When the etch step (*Si)SiH3 + H(g) → *Si• + SiH4(g) (H• breaking the last Si-Si back bond) on hydrogen-terminated silicon (111) with one Si-H bond per top-layer atom (in-plane cell area of 1.15 nm²) is calculated with rev-vdW-DF2//r²SCAN+rVV10 (remark: r2SCAN+rVV10 missed its lab check on barriers; no saddle was found; semilocal DFT tends to lower or remove radicals' barriers), the effective activation energy E_a,eff (largest rise from any state to any subsequent state, desorption included) is 0.22 eV.
We ran optB88-vdW//rev-vdW-DF2 on *CH3CH2C(O)CHCHCHC + *O → *CH3CH2C(O)CHCCHC + *OH on Ru(0001) (remark: not checked against measurements) and found that its reaction energy for separately adsorbed reactants and products is 0.47 eV.
We ran rev-vdW-DF2 on splitting of chemisorbed Al(CH3)2Cl into adsorbed Al(CH3)2 and a chlorine adatom on Al-terminated RuAl(100) and found that its d_TS(Al-Cl), breaking bond is 3.73 angstrom, its rigid-slab imaginary frequency at the first-order saddle point, given as a positive number is 16 cm^-1, its q_Bader(ads) at the TS is -0.44 e and its ZPVE correction to the forward barrier height is -0.02 eV.
When antipolar orthorhombic (Pbca) ZrO2 with Sr on 3.12% of the cation sites and compensating vacancies on 1.56% of the O sites (clamped to the polar phase's (111) plane at +3% biaxial strain, in its own lowest orientation, one quasi-random Zr31SrO63 cell) is calculated with r²SCAN+rVV10 (remark: not checked against measurements), the relative energy (polar Pca2_1 film = 0) is 5.1 meV per formula unit.
When gaseous IrOF3 (name: trifluorooxoiridium) is calculated with ωB97X-D3(BJ), the d(Ir–O) is 1.631 angstrom, the shortest centre–ligand Ir–F bond distance is 1.838 angstrom, the longest centre–ligand distance r_max(Ir–F) is 1.870 angstrom, the smallest fluorine–iridium–fluorine angle is 82 deg, the maximum bond angle θ(F-Ir-F) is 152 deg and the smallest F–Ir–O bond angle is 103 deg.
We ran LC-ωPBE-D3(BJ)/SMD//B3LYP-D4 on the aqueous cleavage of the Si-Si bond of SiH2(OH)-SiH2BH3⁻ (a cluster model of boron-doped silicon) by OH⁻ (1 M etchant, 3 more waters treated explicitly, associative channel) (remark: this method missed its lab check; continuum solvation is poor at so high a charge) and found that its ΔG(separated reactants → product complex) at 25 °C is -93.7 kJ/mol.
When a Ga atom (neighbours O at 1.81, 1.82, 1.82 and 1.92 Å; nearest metal Zn at 2.89 Å; 2.36 Å from the defect) at interstitial H (charge +1; as a hydroxyl; nearest metals Ga at 2.4 Å, Zn at 2.6 Å, Ga at 2.6 Å, In at 2.7 Å and In at 2.7 Å) in amorphous InGaZnO4 cooled from the melt at 270 K/ps is calculated with LAK ΔSCF on r²SCAN geometries (remark: not checked against measurements; a learned potential made the glass; without the cell's charged background, about 0.2 eV higher per unit of positive charge), the E_B(Ga 2p) − ⟨E_B(Ga 2p, defect-free film)⟩ is 0.21 eV.
We ran ωB97M-V/SMD//B3LYP-D4 with no outer waters on aqueous [VCl(OH)2(H2O)3] (octahedral, triplet) and found that its IAO charge on V is 1.36 e, its IAO atomic charge of the chlorine ligand is -0.70 e, its IAO group charge averaged over the hydroxide ligands is -0.53 e, its mean net charge per inner-sphere water molecule in the intrinsic atomic orbital basis is 0.14 e, its most positive IAO partial charge among the hydrogen atoms is 0.436 e and its spin population on V is 2.00.